Formula; Space group; System; Functional; Remark; Volume [Å^3/atom]
SnGeSe4; I-4, #82; +0.75% isotropic strain within the (001) plane; PET-OMat-S+D3(BJ) (machine-learned potential); doubtful: it relaxed to a cell whose proportions differ from the given one's by over 8%; 28.1